Relaxed structures from a DFT study of the aqueous cleavage of the Si-O bond of Si(OH)F2-OSi(OH)3 (a cluster model of SiO2) by OH⁻ with N(CH3)4⁺; 3 further explicit waters, its parts already together

They can include metastable forms and fragments. Learned potentials proposed many of the starting structures.

The reactants' complex (4 C, 2 F, 23 H, 1 N, 9 O and 2 Si atoms, singlet), relaxed in B3LYP-D4 in a continuum of water:
41
pbc="F F F"
O 2.044 2.359 1.695
Si 2.352 0.999 0.837
O 3.947 0.962 0.517
O 1.843 -0.224 1.773
O 1.511 1.022 -0.569
Si 1.055 0.284 -1.935
O 0.773 -1.254 -1.833
F 2.177 0.638 -3.043
F -0.217 1.126 -2.464
O 2.997 -2.756 -1.762
C -1.746 2.149 0.575
N -2.463 0.918 1.042
C -3.876 1.268 1.402
C -1.762 0.361 2.244
C -2.468 -0.106 -0.052
O 0.484 -2.219 0.645
O -1.498 -2.376 -2.752
O 4.836 -0.807 -1.269
H 2.452 3.188 1.404
H 4.281 0.301 -0.154
H 1.325 -0.982 1.377
H 2.141 -2.248 -1.799
H 2.911 -3.341 -0.994
H -1.749 2.883 1.389
H -0.719 1.875 0.312
H -2.27 2.546 -0.302
H -4.381 0.36 1.75
H -4.373 1.665 0.509
H -3.855 2.024 2.196
H -1.782 1.115 3.039
H -2.287 -0.547 2.563
H -0.728 0.127 1.966
H -2.959 0.323 -0.933
H -3.014 -0.99 0.3
H -1.433 -0.374 -0.285
H 0.512 -1.898 -0.299
H -0.448 -2.163 0.905
H -0.668 -1.949 -2.411
H -2.111 -2.349 -2.003
H 4.988 -0.381 -2.127
H 4.179 -1.528 -1.453

The products' complex (4 C, 2 F, 23 H, 1 N, 9 O and 2 Si atoms, singlet), relaxed in B3LYP-D4 in a continuum of water:
41
pbc="F F F"
O 2.201 1.732 1.813
Si 0.789 1.06 2.24
O 0.799 -0.593 2.05
O 0.577 1.425 3.818
O -0.423 1.584 1.286
Si -2.793 -1.055 1.412
O -1.476 -2 1.567
F -3.971 -1.842 2.197
F -3.294 -1.203 -0.122
O -2.647 0.441 1.861
C -0.293 -2.414 -1.784
N 0.517 -1.216 -2.177
C 1.753 -1.148 -1.331
C 0.903 -1.325 -3.621
C -0.294 0.027 -1.969
O -0.043 3.315 -0.788
O 2.555 2.469 -0.743
O -2.013 0.941 4.426
H 2.378 1.968 0.861
H 1.396 -1.109 2.613
H -0.335 1.234 4.167
H -0.621 -1.534 1.738
H 1.648 2.841 -0.888
H 0.321 -3.311 -1.929
H -0.58 -2.31 -0.732
H -1.185 -2.454 -2.419
H 1.452 -1.067 -0.281
H 2.329 -0.265 -1.63
H 2.338 -2.061 -1.495
H -0.012 -1.364 -4.224
H 1.491 -2.24 -3.757
H 1.5 -0.445 -3.889
H -1.208 -0.048 -2.57
H -0.538 0.111 -0.905
H 0.305 0.888 -2.285
H -1.344 1.173 1.457
H -0.553 3.014 -1.555
H -0.278 2.689 -0.06
H 3.153 3.23 -0.801
H -2.334 0.726 3.505
H -2.171 0.137 4.944

An intermediate (4 C, 2 F, 23 H, 1 N, 9 O and 2 Si atoms, singlet), relaxed in B3LYP-D4 in a continuum of water:
41
pbc="F F F"
O 1.057 -2.673 0.294
Si 0.441 -2.181 -1.136
O 1.646 -1.437 -1.934
O -0.031 -3.467 -2.058
O -0.809 -1.159 -0.921
Si -2.394 -1.263 -0.424
O -2.669 -1.225 1.234
F -2.515 0.485 -0.488
F -2.329 -2.972 -0.336
O -1.414 1.691 -2.682
C 0.859 1.908 -0.095
N 1.326 1.544 1.284
C 1.675 2.789 2.041
C 2.534 0.663 1.185
C 0.232 0.81 2
O -0.589 -2.592 2.45
O 0.928 0.566 -3.554
O -3.617 -1.394 -1.552
H 0.466 -2.674 1.092
H 1.392 -0.713 -2.57
H -0.86 -3.877 -1.76
H -2.758 -0.331 1.596
H -1.27 2.62 -2.449
H 0.592 0.989 -0.623
H -0.016 2.561 -0.003
H 1.673 2.428 -0.613
H 2.018 2.503 3.042
H 2.471 3.314 1.499
H 0.78 3.418 2.108
H 3.322 1.211 0.656
H 2.26 -0.242 0.632
H 2.861 0.405 2.199
H -0.647 1.462 2.057
H -0.003 -0.096 1.435
H 0.586 0.553 3.005
H -0.897 -3.475 2.702
H -1.39 -2.13 2.105
H 0.748 0.28 -4.462
H 0.077 0.961 -3.234
H -3.961 -0.542 -1.857
H -1.776 1.28 -1.867

An intermediate (4 C, 2 F, 23 H, 1 N, 9 O and 2 Si atoms, singlet), relaxed in B3LYP-D4 in a continuum of water:
41
pbc="F F F"
O -0.396 1.708 2.224
Si -1.517 1.865 1.012
O -1.073 3.046 0.052
O -3.026 2.074 1.681
O -1.646 0.403 0.282
Si -2.503 -0.552 -0.73
O -1.792 -1.872 -1.436
F -3.201 -1.478 0.504
F -3.981 -0.004 -1.171
O 1.193 2.692 -1.221
C 2.986 -2.22 1.691
N 1.758 -1.665 1.036
C 2.002 -0.24 0.642
C 1.435 -2.47 -0.186
C 0.606 -1.73 1.995
O -2.404 2.938 -2.176
O 0.694 0.429 -2.593
O -1.895 0.377 -2.251
H -0.492 0.951 2.82
H 1.889 2.575 -0.557
H -3.21 2.941 2.07
H -1.888 -2.687 -0.922
H 0.342 2.84 -0.693
H 2.789 -3.261 1.975
H 3.815 -2.169 0.975
H 3.21 -1.617 2.579
H 2.24 0.335 1.543
H 1.095 0.149 0.171
H 2.839 -0.213 -0.065
H 2.28 -2.4 -0.881
H 1.275 -3.512 0.117
H 0.527 -2.062 -0.642
H 0.862 -1.144 2.885
H -0.278 -1.309 1.505
H 0.437 -2.78 2.262
H -1.875 3.082 -1.319
H -1.924 3.416 -2.868
H 0.924 0.593 -3.519
H 0.941 1.264 -2.105
H -2.139 1.36 -2.286
H -0.895 0.346 -2.402
